Simulation summary

Within r2SCAN+rVV10, ZrN(100) + 9.5 Br/nm² (adsorbed on the bare surface) (surface area of 0.84 nm² per cell) (remark: from a provisional projection) is found to have a mean Br-Zr ICOHP for added Br bonded to 2 Zr of -3.05 eV and a mean Br-Zr bond order (ICOBI) for added Br bonded to 2 Zr of 0.58.